With HSE06-D3(BJ)//r2SCAN+rVV10, we obtain for the reaction SiH4(g) → SiH3* + H* (dissociative adsorption) at neighbouring atoms of two dimers in one row (bare Si and bare Si) on otherwise hydrogen-terminated Si(001) 2x1 surface (2.36 nm² cell) (remark: not checked against measurements) an adsorption energy before reaction (negative if bound) of -0.36 eV and a reaction energy (from the separated reactants to the product) of -2.61 eV.
Calculations on substitutional N at the O site in low-density amorphous InGaZnO4 (ρ = 5.53 g/cm³) (at an O site originally bonded to Zn at 1.96 Å, In at 2.05 Å, In at 2.07 Å, Fermi level at the conduction band minimum, against ½N2 and ½O2) with r²SCAN (remark: a learned potential made the glass; not checked against measurements, and a related check on crystals missed; one site in one model) yield a formation energy (charge -1) of 4.00 eV.